DFT results

bare Cu(111) slab, C atom (bonded to 2 H and 2 C) of intact adsorbed CpH, areal coverage of 1.14 per square nanometer by PBEsol ΔSCF on r2SCAN+rVV10 geometries (remark: its lab check passed, but had no case like this) → C 1s core-level binding energy relative to EF (calibrated against one experimental peak) 284.95 eV
clean (110)-oriented RuAl surface, C atom (bonded to 2 O and C, and to Ru of the surface) of intact adsorbed EtCOOH, areal coverage of 1.00 per square nanometer by RPBE ΔSCF on r2SCAN+rVV10 geometries (remark: its lab check passed, but had no case like this) → C 1s core-level binding energy relative to EF (calibrated against one experimental peak) 286.61 eV
bare Ru(0001) slab, C atom (in CH3; bonded to 3 H, and to 3 Ru of the surface) of reacted SiMe3(NHSiMe3) (split into C5H16NSi2 (on Ru) and CH3 (on Ru)), areal coverage of 0.99 per square nanometer by r2SCAN ΔSCF on r2SCAN+rVV10 geometries (remark: its lab check passed, but had no case like this; other products may be lower) → C 1s core-level binding energy relative to EF (calibrated against one experimental peak) 284.54 eV
OH-terminated α-cristobalite SiO2(101) bearing 4.9 single Si–OH groups per square nanometer, C atom (in C8H8O2Ru; bonded to O and Ru; one of 2 alike) of the adsorbed product of the step Ru(chd)(CO)3 → Ru(chd)(CO)2* + CO (chd = 1,3-cyclohexadiene), areal coverage of 0.61 per square nanometer by PBEsol ΔSCF on r2SCAN+rVV10 geometries (remark: its lab check passed, but had no case like this; the product may have lower forms) → binding energy Eb of the carbon 1s level with respect to the vacuum level of the surface without adsorbates (calibrated to one measured line) 292.06 eV
Ir(111)-(2×2) with 0.25 ML of O in fcc sites, C atom (in C3H9Si; bonded to 3 H and Si; one of 3 alike) of reacted SiHMe3 (split into C3H9Si (on O) and H (on O)), areal coverage of 0.98 per square nanometer by PBEsol ΔSCF on r2SCAN+rVV10 geometries (remark: its lab check passed, but had no case like this; other products may be lower) → C 1s core-level binding energy relative to EF (calibrated against one experimental peak) 283.52 eV
fluorine-passivated Si(100)-2×1 surface with a single F on every dimer atom, C atom (bonded to H and 2 C; one of 3 alike) of intact adsorbed pyridine, areal coverage of 0.85 per square nanometer by r2SCAN ΔSCF on r2SCAN+rVV10 geometries (remark: at best metastable, as a reacted form is lower; less sure, as electrons probably drifted into a level that the hole pulls down) → binding energy Eb of the carbon 1s level with respect to the vacuum level of the surface without adsorbates (calibrated to one measured line) 291.70 eV
hydroxylated monoclinic HfO2(-111), with 2.3 terminal OH and 2.3 bridging OH per nm², C atom (in C3H7Cl2Si; bonded to 2 H, C and Si) of the adsorbed product of the step O-H* + Si(nPr)Cl3 → O-Si(nPr)Cl2* + HCl, coverage 0.76 per nm² by r2SCAN ΔSCF on r2SCAN+rVV10 geometries (remark: its lab check passed, but had no case like this; the product may have lower forms) → binding energy Eb of the carbon 1s level with respect to the vacuum level of the surface without adsorbates (calibrated to one measured line) 288.47 eV
bare Mo(110) slab, C atom (in C5H15N2Si; bonded to 3 H and N; C-N 1.45 Å; one of 2 alike) of reacted SiMe2(NMe2)2 (split into C5H15N2Si (on Mo) and CH3 (on Mo)), areal coverage of 0.89 per square nanometer by PBEsol ΔSCF on r2SCAN+rVV10 geometries (remark: its lab check passed, but had no case like this; other products may be lower) → C 1s core-level binding energy relative to EF (calibrated against one experimental peak) 285.41 eV
bare Rh(111) slab, C atom (in C4H10AlO; bonded to 3 H and C; one of 2 alike) of reacted AlMe2(OiPr) (split into C4H10AlO (on Rh) and CH3 (on Rh)), areal coverage of 1.01 per square nanometer by r2SCAN ΔSCF on r2SCAN+rVV10 geometries (remark: its lab check passed, but had no case like this; other products may be lower) → C 1s core-level binding energy relative to EF (calibrated against one experimental peak) 284.29 eV
clean NiSi(010) (Pnma setting, b the shortest axis), C atom (bonded to H and 2 C, and to Ni of the surface; one of 2 alike) of intact adsorbed CoCp(CO)2, areal coverage of 0.89 per square nanometer by r2SCAN ΔSCF on r2SCAN+rVV10 geometries (remark: its lab check passed, but had no case like this; the thin slab distorts; the surface is metastable, as it has a lower form; partly dissociated, with a bond stretched by over 18%; a bond of the surface opens) → C 1s core-level binding energy relative to EF (calibrated against one experimental peak) 283.97 eV
clean C54-TiSi2(001) slab, C atom (bonded to H, 2 C and Ru; one of 4 alike) of intact adsorbed RuCp2, areal coverage of 0.64 per square nanometer by PBEsol ΔSCF on r2SCAN+rVV10 geometries (remark: its lab check passed, but had no case like this; the thin slab distorts; the surface is metastable, as it has a lower form; partly dissociated, with a bond stretched by over 18%) → C 1s core-level binding energy relative to EF (calibrated against one experimental peak) 284.91 eV
Si0.5Ge0.5(100)(2×1) surface with one hydrogen atom bonded to each end of every dimer, C atom (in C6H18N3Sn; bonded to 3 H and N; one of 6 alike) of reacted Sn(NMe2)4 (split into C6H18N3Sn (on Ge) and C2H6N (on Si)), areal coverage of 0.82 per square nanometer by r2SCAN ΔSCF on r2SCAN+rVV10 geometries (remark: its lab check passed, but had no case like this; one random arrangement of the alloy; other products may be lower) → binding energy Eb of the carbon 1s level with respect to the vacuum level of the surface without adsorbates (calibrated to one measured line) 289.84 eV
gaseous tricarbonyl(methylcyclopentadienyl)manganese (Mn(MeCp)(CO)3), C atom (bonded to 3 C and Mn), isolated molecule by RPBE ΔSCF on r2SCAN+rVV10 geometries (remark: its lab check passed, but lacked some of these elements) → binding energy Eb of the carbon 1s level with respect to the vacuum level on a scale anchored to one measured peak 291.18 eV, C 1s binding energy shift relative to C bonded to 4 H in gas-phase CH4 0.34 eV
gaseous tetrakis(tert-butoxo)hafnium (Hf(OtBu)4), C atom (bonded to O and 3 C; one of 4 alike), isolated molecule by PBEsol ΔSCF on r2SCAN+rVV10 geometries (remark: its lab check passed, but lacked some of these elements) → binding energy Eb of the carbon 1s level with respect to the vacuum level on a scale anchored to one measured peak 291.85 eV, C 1s binding energy shift relative to C bonded to 4 H in gas-phase CH4 1.01 eV
amorphous InGaZnO4 with 6.9 OH per nm², C atom (in a molecule with no bond to the surface; bonded to 3 H and Si; one of 3 alike) of intact adsorbed SiMe3(NMe2), coverage 0.86 per nm² by HSE06 ΔSCF on r2SCAN+rVV10 geometries (remark: its lab check passed, but had no case like this; one small patch, and a learned potential made the glass; the surface is metastable, as it has a lower form) → binding energy Eb of the carbon 1s level with respect to the vacuum level of the surface without adsorbates (calibrated to one measured line) 288.57 eV
zinc-blende ZnS(110), with one H2S for each top Zn, a third of them split into SH and H, C atom (in C3H9Si; bonded to 3 H and Si; one of 3 alike) of the adsorbed product of the step S-H* + SiMe3(NMe2) → S-SiMe3* + HNMe2, areal coverage of 0.82 per square nanometer by r2SCAN ΔSCF on r2SCAN+rVV10 geometries (remark: its lab check passed, but had no case like this; the surface is metastable, as it has a lower form; the product may have lower forms) → binding energy Eb of the carbon 1s level with respect to the vacuum level of the surface without adsorbates (calibrated to one measured line) 289.17 eV
bare W(110) slab, C atom (in C4H4; bonded to H and C, and to 2 W of the surface) of reacted thiophene (split into C4H4 (on W) and S (on W)), areal coverage of 0.88 per square nanometer by r2SCAN ΔSCF on r2SCAN+rVV10 geometries (remark: its lab check passed, but had no case like this; other products may be lower) → C 1s core-level binding energy relative to EF (calibrated against one experimental peak) 282.84 eV
pristine β-Ga2O3(010), C atom (in C2H3O2; bonded to 2 O and C) of reacted acetic acid (split into C2H3O2 (on Ga) and H (on O)), areal coverage of 0.73 per square nanometer by HSE06 ΔSCF on r2SCAN+rVV10 geometries (remark: its lab check passed, but had no case like this; the surface is metastable, as it has a lower form; other products may be lower; less sure, as electrons probably drifted into a level that the hole pulls down) → binding energy Eb of the carbon 1s level with respect to the vacuum level of the surface without adsorbates (calibrated to one measured line) 295.50 eV
β-Si3N4(10-10) slab terminated by 4.5 NH2 and 4.5 NH per square nanometer of surface, C atom (in C3H9Si; bonded to 3 H and Si; one of 3 alike) of the adsorbed product of the step N-H* + SiMe3(NMe2) → N-SiMe3* + HNMe2, areal coverage of 0.76 per square nanometer by r2SCAN ΔSCF on r2SCAN+rVV10 geometries (remark: its lab check passed, but had no case like this; the product may have lower forms) → binding energy Eb of the carbon 1s level with respect to the vacuum level of the surface without adsorbates (calibrated to one measured line) 288.63 eV
hydroxylated h-La2O3(0001) with 10.0 OH nm⁻², C atom (in C4H12HfN2; bonded to 3 H and N; one of 4 alike) of the adsorbed product of the step O-H* + O-Hf(NMe2)3* → (O)2Hf(NMe2)2* + HNMe2 (earlier: Hf(NMe2)4 binds at O-H and loses NMe2 as HNMe2), areal coverage of 0.83 per square nanometer by HSE06 ΔSCF on r2SCAN+rVV10 geometries (remark: its lab check passed, but had no case like this; one of several forms of this termination; the surface is metastable, as it has a lower form; the product may have lower forms; a little less sure, as it converged slowly) → binding energy Eb of the carbon 1s level with respect to the vacuum level of the surface without adsorbates (calibrated to one measured line) 289.38 eV
clean cubic TaN(100) in a distorted geometry, C atom (in CO; bonded to O, and to N of the surface) of reacted CO (turned into CNO (with N from the slab, on Ta)), areal coverage of 0.65 per square nanometer by r2SCAN ΔSCF on r2SCAN+rVV10 geometries (remark: its lab check passed, but had no case like this; the thin slab distorts; the surface is metastable, as it has a lower form; includes a rearrangement of the slab; the slab is probably too thin, so it may be 0.4 eV off; other products may be lower) → C 1s core-level binding energy relative to EF (calibrated against one experimental peak) 287.71 eV
bare NiAl(110), C atom (bonded to 3 H and C; one of 2 alike) of intact adsorbed AlMe2(OiPr), coverage 1.08 per nm² by RPBE ΔSCF on r2SCAN+rVV10 geometries (remark: its lab check passed, but had no case like this) → C 1s core-level binding energy relative to EF (calibrated against one experimental peak) 284.61 eV
gaseous bis(tert-butylamino)silane (SiH2(NHtBu)2), C atom (bonded to 3 H and C; one of 6 alike), gas phase, single molecule by HSE06 ΔSCF on r2SCAN+rVV10 geometries → binding energy Eb of the carbon 1s level with respect to the vacuum level on a scale anchored to one measured peak 290.16 eV, C 1s binding energy shift relative to C bonded to 4 H in gas-phase CH4 -0.68 eV
gaseous bis(bis(trimethylsilyl)amido)tin (Sn(hmds)2), C atom (bonded to 3 H and Si; one of 12 alike), gas phase, single molecule by RPBE ΔSCF on r2SCAN+rVV10 geometries → binding energy Eb of the carbon 1s level with respect to the vacuum level on a scale anchored to one measured peak 289.30 eV, C 1s binding energy shift relative to C bonded to 4 H in gas-phase CH4 -1.54 eV